Simulation summary

crystal, space group, case, method, remark, result
CH2CHC adsorbed on the (100) face of CoSi terminated by both cobalt and silicon and already bearing 15.4 silicon adatoms per square nanometer, -, 1.17 nm² surface supercell, r2SCAN+rVV10//rev-vdW-DF2, the same calculation in rev-vdW-DF2 missed its lab check on clean surfaces; the slab's lower magnetic state isn't used, "energy of formation from CH4(g) and H2(g) 3.21 eV; E_ads − E_ads(clean surface), positive if weaker -0.29 eV"
gaseous MoMeF5, -, name: pentafluoro(methyl)molybdenum, ωB97M-V//ωB97X-D3(BJ), not checked against measurements, vertical ionization potential 11.95 eV; adiabatic ionisation potential (AIP) for forming the rearranged cation 8.35 eV; EA_v 3.06 eV; EA (adiabatic) 3.68 eV; anion VDE 4.27 eV
Cu2O(100) slab with 5.6 bridge-bonded OH per nm² (native Cu oxide model), -, "reaction MoCl5 → MoCl4* + Cl*, 1.43 nm² surface unit cell", r2SCAN+rVV10, the product is barely a minimum, interatomic distance across the newly formed Mo–O bond in the relaxed product 2.01 Å; interatomic distance across the newly formed Cl–Cu bond in the relaxed product 2.48 Å
Ge-doped wurtzite Al0.67Sc0.33N with Ge on 6.25% of cation sites and charge-compensating vacancies on 2.08% of cation sites, -, "no applied stress, one SQS realization with cell contents Al28Sc16Ge3N48, uniformly poled (one domain)", PBEsol, the same calculation in r2SCAN+rVV10 missed its lab check, "piezoelectric charge coefficient (d33) 27.5 pm/V; piezoelectric charge coefficient (d31) -9.3 pm/V; piezoelectric charge coefficient (d15) -2.8 pm/V; thin-film piezoelectric coefficient d33,f along c, substrate-clamped 15.04 pm/V"
otherwise H-saturated Si(110) surface, -, "band of the bend of SiH bonded to Ge and two Si (2 modes per cell) at the reacting site after the step Si2H6(g) → Si2H5* + H* (at two bonded surface atoms (bare Ge and bare Ge)), 1.3 nm² supercell", rev-vdW-DF2, the product may have lower forms, intensity-weighted mean harmonic frequency 606 1/cm
GaN (gallium mononitride), -, "Mg substitutional on Ga, charge 0, spin 1/2, about C1 symmetry, nucleus: Mg with 4 N at 2.03 to 2.05 Å, part of the defect, 2.05 Å from the atom with the most spin", r2SCAN on HSE06 geometries, may not be the lowest state of this charge; the cell is far too small for this state, ²⁵Mg quadrupolar coupling constant CQ -1.22 MHz; spin density integrated over the atom's Voronoi cell 0.001 electrons
orthorhombic NiSi (nickel monosilicide), Pnma, "substrate-free layer, 0.84 nm thick, parallel to the (001) plane, 12 atomic planes, both surfaces ending in Si 0.59 Å above the adjacent Ni plane as cut, ordered O overlayer adsorbed on the upper surface at a coverage of 5.9 atoms nm⁻²", PBEsol on rescaled r2SCAN geometries, not checked against measurements, "energy of adsorption per oxygen atom from 1/2 O2, negative when bound, neglecting zero-point vibrations -2.99 eV"
gas-phase ion-pair formation e⁻ + SiMe(NH2)3 → SiMe(NH2)2⁺ + NH2⁻ + e⁻, -, -, B2GP-PLYP-D3(BJ)//ωB97X-D3(BJ), not checked against measurements, thermochemical reaction threshold ΔE(0 K) 9.43 eV
gaseous ZrCl3Br, -, name: bromotrichlorozirconium, binary-encounter-Bethe (BEB) theory on Hartree-Fock orbitals with an ωB97M-V threshold, not checked against measurements; Hartree-Fock's electronic state may differ from DFT's, total electron ionization cross section at 100 eV 15.5 Å²; total electron ionization cross section at 200 eV 12.0 Å²; total electron ionization cross section at 500 eV 6.91 Å²; total electron ionization cross section at 1000 eV 4.15 Å²
"amorphous multicomponent oxide with In, Ga and Zn cations in a mole ratio of 1:3:6", -, "Zn atom (bonded to 4 O; to 5 O without the defect; 2.87 Å from the defect) at interstitial H (charge -1; as H on metal; nearest metals Zn at 1.7 Å, Zn at 1.7 Å, Zn at 2.9 Å, Ga at 3.0 Å and Zn at 3.3 Å)", HSE06 on r2SCAN geometries, "such values missed their lab check; a learned potential made the glass; usually not the lowest form at this charge; includes a lasting rearrangement of the glass; the sign means little, as η is near 1", ⁶⁷Zn quadrupolar coupling constant C_Q -23.1 MHz
"m-HfO2 (-101) slab in vacuum (P21/c, 8 cation layers)", -, "clean slab with optimized in-plane lattice vectors, areas as cleaved", HSE06 on r2SCAN+rVV10 geometries, not checked against measurements; the k-mesh can miss a band edge, Eea relative to the bulk conduction-band edge (mean of both sides) 2.17 eV
L12 Al3Sc Σ5 (210)[001] STGB containing Zn substituted for Al, -, 0.89 solutes per nm² of boundary, r²SCAN, -, nearest-neighbour Zn–Al spacing (minimum) 2.50 Å; nearest-neighbour Zn–Sc spacing (minimum) 2.84 Å; solute-induced expansion normal to the boundary (relative to the clean boundary) -0.04 Å
gaseous Mo(EtCp)(CO)(NO), -, name: carbonyl(ethylcyclopentadienyl)(nitrosyl)molybdenum, ωB97M-V without VV10//ωB97X-D3(BJ), not checked against measurements, mean static electronic polarizability volume α′ 21.7 Å^3
"zinc- and titanium-codoped wurtzite AlN, with 8.33% and 8.33% of cation sites occupied, respectively", -, "(0001) layer biaxially strained by +2%, one Al40Zn4Ti4N48 quasirandom cell, no configurational averaging", r²SCAN, the same calculation in HSE06 missed its lab check, computed band gap (counting any defect levels) 1.95 eV
Rh(211): cyclo[C(CH3)CH2CH2CH2CH2]* → cyclo[C(CH3)CH2CH2CH2CH]* + H*, -, -, r2SCAN+rVV10//rev-vdW-DF2, not checked against measurements; the slab's lower magnetic state isn't used, reaction energy at infinite separation of the adsorbed species -0.73 eV
a-InGaO (In:Ga = 1:1), -, "In atom (bonded to 5 O and 1 H; to 6 O without the defect; 2.00 Å from the defect) at interstitial H (charge -1; as H on metal; nearest metals Ga at 1.7 Å, In at 2.0 Å, Ga at 2.7 Å, In at 3.3 Å and In at 3.3 Å)", r²SCAN, "such values missed their lab check, which had only other elements; a learned potential made the glass; usually not the lowest form at this charge", ¹¹⁵In NQCC (C_Q) -335 MHz; EFG asymmetry parameter η 0.26
sixth transition state in the aqueous oxidation of the Ga-As bond of GaCl2(H2O)-AsH2 (a cluster model of GaAs) by Br2, -, "3 further explicit waters, etchant at 1 mol/L, multistep oxidation; at this point: As-Br forms and H transfer", B3LYP-D4/C-PCM, -, interatomic distance r(Ga-As) for the bond to the departing group 2.510 Å; imaginary frequency magnitude 41 1/cm
Ir atom inserted into amorphous Al2O3, -, "q = +2 e, Fermi level in mid-gap, arithmetic mean over the global-minimum sites of the cells", PBEsol on r2SCAN geometries, not checked against measurements; a learned potential made the glass; the glass settled further in some cells, E_sol vs. bulk Ir 4.79 eV; E_sol (ref. free Ir atom) -3.58 eV
TiN(001)/a-ZrO2/TiN(001) sandwich structure with 5.2 additional oxygen atoms per square nanometre, -, at interface 2, LAK, one small model of the interface; the same calculation in HSE06 failed its lab check on electron barriers, hole injection barrier from the electrode Fermi level into the oxide valence band 2.48 eV
zirconium-alloyed rutile TiO2 containing 1 Zr in place of Ti per 8 formula units, -, "film with +2% biaxial strain in the (001) plane, C2 symmetry, ideal rutile frame with a ≤ b", LDA, "the same calculation in r2SCAN+rVV10 missed its lab check; functionals disagree on how polar it is; the cell is polar, so this may be a frozen ferroelectric's response; r2SCAN+rVV10 missed a lab check of how strain shifts anatase's soft mode; undoped rutile TiO2 comes out much too soft", soft-mode wavenumber along a 25 1/cm; polar soft-mode frequency ωSM along b 25 1/cm; soft phonon frequency for polarization along c 96 1/cm; fractional soft-mode contribution to ε_ion along a 0.63; soft-mode dielectric strength normalised to the sum over all polar phonons (E ∥ b) 0.63; ratio of the soft-mode dielectric strength to the ionic permittivity along c 0.40
glassy SiO2, -, "reaction Si-O + CH3OH → Si-OCH3 + H-O of one molecule with one Si-O bond, lowest-lying among such bonds considered", r2SCAN+rVV10, this method missed its lab check on reaction energies; a learned potential made the glass, "energy of reaction from the separated gas molecule and glass, negative when energetically favored -1.03 eV"
"Sr(C5Me5)2 adsorbed on hydroxylated α-Al2O3(0001), with 15.3 bridging OH per nm²", -, "non-dissociative adsorption, θ = 0.73 nm⁻²", ωB97M-V//r2SCAN+rVV10, not checked against measurements, adsorption energy (negative if bound) -1.27 eV
elementary step cyclo[C(C(CH2)2)CHCHC(CH3)CHCH]* -> cyclo[C(C(CH2)2)CCHC(CH3)CHCH]* + H* on the Ru(10-15) surface, -, -, harmonic transition-state theory on RPBE//rev-vdW-DF2, -, "log₁₀ of the forward rate constant kf (s⁻¹) at 200 °C 3.1; log₁₀ of the forward rate constant kf (s⁻¹) at 300 °C 4.7; log₁₀ of the forward rate constant kf (s⁻¹) at 400 °C 5.8; log10 of the reverse rate constant in s⁻¹ at 300 °C, per site at unit coverages 6.0"
antipolar o-Hf0.5Zr0.5O2 (Pbca) with 3.12% of cation sites occupied by Y and 3.12% by Ta, -, "zero external stress, random alloy modelled by one Hf15Zr15YTaO64 SQS", PBEsol, not checked against measurements, relative energy with respect to the ferroelectric Pca2_1 phase -14.2 meV per formula unit
Pd2Si, P-62m, "(10-10) surface, outer planes as cut: Pd/Pd/Si/Pd at depths of 0.0/1.2/1.5/1.9 Å", RPBE//rev-vdW-DF2, not checked against measurements, surface energy σ (at mid-range chemical potentials) 1.35 J m-2
tetragonal (P42/nmc) Hf0.25Zr0.75O2 with Ge on 6.25% of the cation sites, -, "stress-free, one quasi-random Zr23Hf7Ge2O64 cell", r²SCAN, the same calculation in r2SCAN+rVV10 missed its lab check, relative energy with respect to the ferroelectric Pca2_1 phase -4.6 meV per formula unit
Ga-doped wurtzite Al0.83Sc0.17N with Ga on 8.33% of cation sites, -, "stress-free, single Al36Sc8Ga4N48 special quasirandom structure, lowest-barrier path found without constraints for polarization reversal in 48 formula units", r2SCAN+rVV10, -, V‡ per cation site 22.39 Å^3; axial ratio c/a of the saddle-point configuration 1.578; computed band gap (at the transition state) 3.65 eV
atomic F adsorbed on Mo/Si-terminated tetragonal MoSi2(110), -, -, r2SCAN+rVV10//rev-vdW-DF2, the same calculation in rev-vdW-DF2 missed its lab check, adsorption energy E_ads (negative = bound) -4.77 eV; energy of formation from HF(g) and H2(g) -1.10 eV
aqueous-phase Si-N cleavage by HF + H3PO4 in Si(NH2)3-NH2 (SiN cluster model), -, "3 additional explicit water molecules, 1 M preassociated etchant, associative pathway", ωB97M-V/SMD//B3LYP-D4, this method missed its lab check, "third-intermediate (adduct) electronic energy relative to the reactants at infinite separation -231.5 kJ mol⁻¹; Eel(TS4, Si–N cleavage) − Eel(separated reactants) -193.2 kJ mol⁻¹; relative electronic energy of the product complex (separated reactants set to zero) -250.7 kJ mol⁻¹"
Cl2-induced oxidation in water of the Ga–P linkage in a Ga(OH)2(H2O)–PH2 cluster representing GaP, -, "3 extra explicit H2O, [etchant] = 1 M, multistep oxidation pathway", ωB97M-V/C-PCM//B3LYP-D4, "this method missed its lab check; rough, as its top isn't a saddle; the metal has fewer neighbors than in many solids, so may react far more easily than its film; the metal may hold too few waters; ωB97M-V's barriers on metals are below measured ones", ΔG‡ at 25 °C (maximum rise in G from the reactants or any prior minimum) 6.4 kJ mol⁻¹; log10 of the per-bond transition state theory rate in s⁻¹ at 25 °C in 1 M etchant 11.7
"amorphous multicomponent oxide with In, Ga and Zn cations in a mole ratio of 1:2:1", -, "O atom (bonded to 1 In and 2 Ga at 1.87 to 2.11 Å), pristine, quenched model 4", r²SCAN, such values missed their lab check; a learned potential made the glass, ¹⁷O QCC (C_Q) 6.71 MHz; EFG asymmetry parameter η 0.18
AlN(0001) surface terminated by NH2 on three quarters of the top Al and by NH3 on the remaining quarter, -, "reaction Ru(chd)(CO)3 → Ru(chd)(CO)2* + CO (Ru(chd)(CO)3 = tricarbonyl(1,3-cyclohexadiene)ruthenium), surface cell area 1.00 nm², p = 10 Pa", transition-state theory on optB88-vdW//r2SCAN+rVV10, not checked against measurements; the polar slab has an unscreened field, kB T² d ln k_des/dT for the gaseous product at 250 °C 0.16 eV; log10[k_des(product) (s⁻¹)] at 250 °C 12.6